Simulation summary

1. YAG (yttrium aluminium garnet) (space group Ia-3d, no. 230), Se_O: DD-RSH-CAM (remark: this charge state isn't settled) nearest-neighbour Se–Al distance, charge state -1 2.20 Å, Se dopant offset from the lattice site at q = -1 0.25 Å